{"formula": "orthorhombic Sn4CuNiSr2", "sg": "Amm2", "xc": "r2SCAN meta-GGA", "G-modulus [GPa]": 32.1, "Young's modulus [GPa]": 81.6, "negative ratio of transverse to axial strain": 0.27, "crystal density [g cm⁻³]": 6.45, "bulk modulus [GPa]": 58.1, "universal anisotropic index": 0.24}
{"formula": "hexagonal NiTiC", "sg": "P-62m", "xc": "r2SCAN meta-GGA", "wavelength of the reflectance dip [nm]": 570, "R_min at the reflectivity dip [%]": 41}
{"formula": "tetragonal TlLi2Br3", "sg": "P-4m2", "xc": "r²SCAN+rVV10", "m*_DOS (electrons) [mₑ]": 0.41, "300 K effective density of conduction-band states N_C [cm^-3]": 6.6e+18, "gap to the next-higher conduction band [eV]": 1.92, "hole effective mass [mₑ]": 1.4, "density of states effective mass of holes [mₑ]": 4.0, "N_v at 300 K [cm^-3]": 2e+20}
{"formula": "trigonal Ta2CdBa3O9", "sg": "P-3m1", "xc": "r²SCAN shifted to the HSE06 gap", "n(0)": 2.04, "optical permittivity ε_opt": 4.16, "index of refraction at 589 nm": 2.08, "long-wavelength Δn": 0.015, "birefringence at 589 nm": 0.017, "Abbe number (ν_d)": 37}
{"formula": "trigonal GaLiSiF6", "sg": "P312", "xc": "r2SCAN meta-GGA", "m*_DOS (electrons) [mₑ]": 2.4, "300 K effective density of conduction-band states N_C [cm^-3]": 9.4e+19, "gap to the next-higher conduction band [eV]": 0.97, "hole effective mass [mₑ]": 1.6, "density of states effective mass of holes [mₑ]": 2.5, "N_v at 300 K [cm^-3]": 1e+20}
{"formula": "monoclinic Zn3Pt2", "sg": "C2/m", "xc": "r2SCAN meta-GGA", "DOS(E_F) [per eV per atom]": 0.31}
{"formula": "triclinic C18H16Cl2N2O2", "sg": "P-1", "xc": "r²SCAN+rVV10", "2p-projected electron count per C site in the occupied bands": 2.7, "C 2p-band center vs. VBM (occupied states) [eV]": -4.71, "1s-projected electron count per H site in the occupied bands": 0.7, "H 1s-band center vs. VBM (occupied states) [eV]": -6.02, "2p-projected electron count per O site in the occupied bands": 4.7, "O 2p-band center vs. VBM (occupied states) [eV]": -2.99}
{"formula": "orthorhombic AlPt6Mn5", "sg": "Cmmm", "xc": "r2SCAN meta-GGA", "absolute local spin moment on Mn including SOC [μ_B]": 4.03}